Calculated properties

Calculations on TlMg$_2$ in P$\bar{6}$2m with PBEsol with the coupling to phonons yield a Sommerfeld coefficient γ of 4.01 mJ/(mol K²).
With PBEsol with the coupling to phonons, we obtain for PdNiLu$_2$ in Fm$\bar{3}$m a Sommerfeld coefficient γ of 7.14 mJ/(mol K²).
Calculations on AlBaGe in P6$_3$/mmc with PBEsol with the coupling to phonons yield a Sommerfeld coefficient γ of 7.91 mJ/(mol K²).
With PBEsol with the coupling to phonons, we obtain for Bi$_2$Nb$_5$ in I4/mmm a Sommerfeld coefficient γ of 21.56 mJ/(mol K²).
Calculations on Sn$_2$Ru in Fm$\bar{3}$m with PBEsol with the coupling to phonons yield a Sommerfeld coefficient γ of 13.41 mJ/(mol K²).
Calculations on Li2AgSn in F-43m with PBEsol with the coupling to phonons yield a Sommerfeld coefficient γ of 3.30 mJ/(mol K²).
With PBEsol with the coupling to phonons, we obtain for ZnBeZr in P6$_3$mc a Sommerfeld coefficient γ of 2.50 mJ/(mol K²).
Calculations on PbPdLi$_2$ in F$\bar{4}$3m with PBEsol with the coupling to phonons yield a Sommerfeld coefficient γ of 4.81 mJ/(mol K²).